Computed values

A K-on-La substitution (next to 2 Ge and 1 In) in La₄InGe [P2₁/m, monoclinic] (1 in 16) was studied in HSEsol, where its density of states within about 0.4 eV of the Fermi level equals 0.798 states/eV per atom.

Within HSE12s, a neutral native P interstitial in NaCl-type YbP (32-atom cell) is found to have a density of states within about 0.4 eV of the Fermi level of 0.812 states/eV per atom.